HSE06 predicts that a Sb dopant on a Se site (next to 3 Hg and 1 Zn) in trigonal ordered Hg₀.₅Zn₀.₅Se (P3m1, No. 156) (1 out of 16) has a computed energy of the lowest unoccupied state relative to the highest occupied state of 0.000 eV.
TPSS predicts that Te substituting for S (site 4 of 4) in Sb4AsPS4 (Cm) (1 in 12) has a computed energy of the lowest unoccupied state relative to the highest occupied state of 0.058 eV.
mBJ gives a Ge dopant on a P site in rhombohedral B₂NP (R3m, No. 160) (1 out of 7) a computed energy of the lowest unoccupied state relative to the highest occupied state of 0.000 eV.
PBE0 gives a neutral F interstitial defect in hexagonal Li₈TiO₆ (P6₃cm, No. 185) (30-site supercell) a computed energy of the lowest unoccupied state relative to the highest occupied state of 4.005 eV, a net μ_spin per cell of 1 μB and a largest atomic spin magnetic moment of 0.488 μB.
PBEsol predicts that a Pb dopant on a Sb site in skutterudite IrSb₃ (1 out of 24) has a computed energy of the lowest unoccupied state relative to the highest occupied state of 0.000 eV.
LDA gives a neutral Ge-on-Sn antisite defect (site 2 of 3) in trigonal ordered Sn₀.₂₅Si₀.₂₅Ge₀.₅ (P3m1, No. 156) (36-site supercell) a computed energy of the lowest unoccupied state relative to the highest occupied state of 0.000 eV.
PW91 gives a Fe dopant on a Ga site in chalcopyrite In₀.₅Ga₀.₅P (1 out of 8) (remark: doubtful: the moment doesn't fit the electron count, so bands are partly filled on this k-mesh) a computed energy of the lowest unoccupied state relative to the highest occupied state of 0.000 eV.
PBEsol gives a Br dopant on a Te site (10-fold site) in tetragonal In₄PbTe₃ (I4/mcm, No. 140) (8.33% Br doping) a computed energy of the lowest unoccupied state relative to the highest occupied state of 0.000 eV.